First-principles data

a dielectric-dependent hybrid with spin–orbit coupling gives Sr0.5Ca0.5ZrO3/BaTiO3 on PrScO3(001) (remark: this method failed a lab check: barrier for electrons) a barrier height for electrons going from Sr0.5Ca0.5ZrO3 to BaTiO3 of -2.013 eV.
a dielectric-dependent hybrid with spin–orbit coupling gives a KTaO3/LaGa0.75In0.25O3 heterostructure on a (001) KTaO3 substrate (remark: this method failed a lab check: barrier for electrons) a barrier height for electrons going from KTaO3 to LaGa0.75In0.25O3 of 1.706 eV.
HSE06 with spin–orbit coupling predicts that an InAlAs (In content 56.25%)/In0.375Al0.625As0.8125Sb0.1875 heterostructure on a (001) InP substrate has a barrier height for electrons going from In0.5625Al0.4375As to In0.375Al0.625As0.8125Sb0.1875 of 0.265 eV, a barrier height for holes going from In0.5625Al0.4375As to In0.375Al0.625As0.8125Sb0.1875 of -0.155 eV, a calculated energy gap of In0.5625Al0.4375As of 1.293 eV and a calculated energy gap of In0.375Al0.625As0.8125Sb0.1875 of 1.403 eV.
a dielectric-dependent hybrid with spin–orbit coupling gives a BiAlO3/YAl0.75Ga0.25O3 heterostructure on a (001) BiAlO3 substrate (remark: this method failed a lab check: barrier for electrons) a barrier height for electrons going from BiAlO3 to YAl0.75Ga0.25O3 of 3.473 eV.
a dielectric-dependent hybrid with spin–orbit coupling gives a Sr0.5Pb0.5Ti0.75Ge0.25O3/KTaO3 heterostructure on a (001) SrTiO3 substrate (remark: this method failed a lab check: barrier for electrons) a barrier height for electrons going from Sr0.5Pb0.5Ti0.75Ge0.25O3 to KTaO3 of -0.076 eV.
HSE06 with spin–orbit coupling predicts that Al0.6875Ga0.3125P0.375Sb0.625/Zn0.625Cd0.375Se on InP(110) (remark: this method failed a lab check: barrier for electrons) has a barrier height for electrons going from Al0.6875Ga0.3125P0.375Sb0.625 to Zn0.625Cd0.375Se of -0.699 eV.
HSE06 with spin–orbit coupling predicts that an AlAs/AlAsP (P content 43.75%) heterostructure on a (001) GaAs substrate has a barrier height for electrons going from AlAs to AlAs0.5625P0.4375 of -0.210 eV, a barrier height for holes going from AlAs to AlAs0.5625P0.4375 of 0.152 eV, a calculated energy gap of AlAs of 1.971 eV and a calculated energy gap of AlAs0.5625P0.4375 of 1.914 eV.
HSE06 with spin–orbit coupling predicts that an In0.3125Ga0.6875As0.75P0.25/InGaP (In content 62.5%) heterostructure on a (001) GaAs substrate has a barrier height for electrons going from In0.3125Ga0.6875As0.75P0.25 to In0.625Ga0.375P of 0.176 eV, a barrier height for holes going from In0.3125Ga0.6875As0.75P0.25 to In0.625Ga0.375P of 0.408 eV, a calculated energy gap of In0.3125Ga0.6875As0.75P0.25 of 1.161 eV and a calculated energy gap of In0.625Ga0.375P of 1.745 eV.